When a slab model of the (010) surface of SnNiPd (about 9 Å thick (on the ordered crystal's own axes), with Cu for the outermost Pd) is calculated with PBEsol, the average nearest-neighbor distance ⟨dNN⟩ is 2.541 Å, the thickness between the outermost atoms is 7.696 Å and the nearest-neighbor distance between a substituted site and the rest of the film is 2.491 Å.
When a slab model of the (100) surface of PtSr2Ba3 (about 9 Å thick (on the ordered crystal's own axes), with La for the outermost Ba) is calculated with PBEsol, the average nearest-neighbor distance ⟨dNN⟩ is 3.321 Å, the thickness between the outermost atoms is 6.641 Å and the nearest-neighbor distance between a substituted site and the rest of the film is 2.707 Å.
We ran PBEsol on the (100) surface of GdRuSi (P4/nmm) (10.4 Å film) and found that its average nearest-neighbor distance ⟨dNN⟩ is 2.550 Å, its extent of the slab's atomic coordinates along the surface normal is 8.536 Å and its shortest interatomic contact is 2.383 Å.
We ran r2SCAN on a Ni2SeTe2(001) slab (P-1) (19.9 Å film) and found that its average nearest-neighbor distance ⟨dNN⟩ is 2.418 Å, its extent of the slab's atomic coordinates along the surface normal is 18.59 Å and its shortest interatomic contact is 2.316 Å.
We ran r2SCAN on a (110)-oriented surface of zinc selenide (ZnSe) (P42/mnm) (12.1 Å film) and found that its average nearest-neighbor distance ⟨dNN⟩ is 2.354 Å, its extent of the slab's atomic coordinates along the surface normal is 11.48 Å and its shortest interatomic contact is 2.255 Å.
We ran r2SCAN on an ordered Ga0.75Al0.25P0.5Sb0.5(11-20) slab (R3m) (6.1 Å film) and found that its average nearest-neighbor distance ⟨dNN⟩ is 2.424 Å, its extent of the slab's atomic coordinates along the surface normal is 4.915 Å and its shortest interatomic contact is 2.317 Å.
When the (10-10) surface of UAu2 (P6/mmm) (8.3 Å film) is calculated with PBEsol (remark: not the ground state), the average nearest-neighbor distance ⟨dNN⟩ is 2.824 Å, the extent of the slab's atomic coordinates along the surface normal is 6.935 Å and the shortest interatomic contact is 2.746 Å.
When a CuPd6As(100) slab (I4/mmm) (6.1 Å film) is calculated with r2SCAN, the average nearest-neighbor distance ⟨dNN⟩ is 2.574 Å, the extent of the slab's atomic coordinates along the surface normal is 4.509 Å and the shortest interatomic contact is 2.449 Å.
When the (10-11) surface of PtPd3Cu3 (R-3) (11.0 Å film) is calculated with r2SCAN, the average nearest-neighbor distance ⟨dNN⟩ is 2.547 Å, the extent of the slab's atomic coordinates along the surface normal is 10.27 Å and the shortest interatomic contact is 2.518 Å.
When a sheet of W3MoS7Se (Pm) (1 layer) is calculated with r²SCAN+D3(BJ), the average nearest-neighbor distance ⟨dNN⟩ is 2.413 Å, the thickness between the outermost atoms is 3.325 Å, the a-axis length is 3.187 Å and the b is 11.04 Å.
When a slab model of the (100) surface of SnLaMg2Ge (about 9 Å thick, with Al for the outermost Mg) is calculated with PBEsol, the average nearest-neighbor distance ⟨dNN⟩ is 2.785 Å, the thickness between the outermost atoms is 7.324 Å and the nearest-neighbor distance between a substituted site and the rest of the film is 2.540 Å.
We ran PBEsol on a slab model of the (110) surface of PdPt8 (about 12 Å thick ({100} on the underlying cubic axes), with Ir for the outermost Pt) and found that its average nearest-neighbor distance ⟨dNN⟩ is 2.691 Å, its thickness between the outermost atoms is 9.565 Å and its nearest-neighbor distance between a substituted site and the rest of the film is 2.651 Å.
When an AuV(010) slab (P21/m) (5.5 Å film) is calculated with r2SCAN, the average nearest-neighbor distance ⟨dNN⟩ is 2.437 Å, the extent of the slab's atomic coordinates along the surface normal is 3.663 Å and the shortest interatomic contact is 2.133 Å.
When a Zn5Pd(10-10) slab (P-62m) (4.1 Å film) is calculated with r2SCAN, the average nearest-neighbor distance ⟨dNN⟩ is 2.563 Å, the extent of the slab's atomic coordinates along the surface normal is 2.569 Å and the shortest interatomic contact is 2.558 Å.
We ran PBEsol on a (110) film of PtNiAl2 (about 8 Å thick, with Fe for the outermost Al) and found that its average nearest-neighbor distance ⟨dNN⟩ is 2.497 Å, its thickness between the outermost atoms is 6.342 Å and its nearest-neighbor distance between a substituted site and the rest of the film is 2.570 Å.
We ran PBEsol on the (010) surface of orthorhombic ZnGeN2 (Pna21) (6.4 Å film) and found that its average nearest-neighbor distance ⟨dNN⟩ is 1.854 Å, its extent of the slab's atomic coordinates along the surface normal is 5.197 Å and its shortest interatomic contact is 1.780 Å.